DFT results

rhombohedral Cu4Pt3 in R3 by PET-MAD-S 1.6 (machine-learned potential) => G_VRH 47.75 GPa, Young's modulus E in the Hill approximation 131.3 GPa, second-order elastic constant C11 257.4 GPa, second-order elastic constant C12 147.1 GPa, second-order elastic constant C13 126.3 GPa, second-order elastic constant C33 263.7 GPa
VFe2SnPb2 in Amm2 by PET-OMat-S (machine-learned potential) => G_VRH 53.19 GPa, Young's modulus E in the Hill approximation 126.7 GPa, maximum zone-centre vibrational frequency of the computational cell 271.0 cm-1, energy of mixing ΔE_mix (reference states: VFe2Sn3 and VFe2Pb3, both in space group Cmmm) -3.080 meV/atom, Voigt-Reuss-Hill Poisson ratio ν_VRH 0.191, v_L (polycrystal) 3.785 km/s